Simulation summary

Q: What does r2SCAN give for cleavage through a sheet of In on Cu sites in the (100) plane of copper (Cu) in Fm-3m (Γ_In = 3.92 nm⁻² (1 per 4 primitive 2D cells), cell charge q = 0, cleaved between atomic planes spaced by 1.79 Å) (remark: this method missed its lab check)?
A: The change in the relaxed work of separation per In atom (its segregation energy from the crystal to the new surface, negative if it embrittles) is -1.25 eV and the relative change in the relaxed work of separation (from the pure crystal's) is -22.5 %.